Pb₂SnSi (P3m1, no. 156) was studied in PET-OMAD-S (machine-learned potential), where its ΔHf equals 0.3 eV/atom.

Ta₃Na₄SbO₁₂ (P1̄, no. 2) was studied in SevenNet-0 (machine-learned potential), where its ΔHf equals -2.4 eV/atom.

Within SevenNet-0 (machine-learned potential), Ti2TaPd3Ge3 (Amm2) is found to have a ΔHf of -0.6 eV/atom.

GaIn₂Sb₃ (P3m1, no. 156) was studied in SevenNet-0 (machine-learned potential), where its ΔHf equals -0.1 eV/atom.

Al₂In₃As₄Sb (R3m, no. 160) was studied in DFT (PBE), where its ΔHf equals -0.2 eV/atom.

HfSr₂O₄ (Pbam, no. 55) was studied in DFT (PBE), where its ΔHf equals -3.2 eV/atom.

In2Ga3AlP6 (Cm) was studied in DFT (PBE), where its ΔHf equals -0.4 eV/atom.

Within DFT (r2SCAN), CoMnBa₂O₆ (P3̄m1, no. 164) is found to have a ΔHf of -2.3 eV/atom.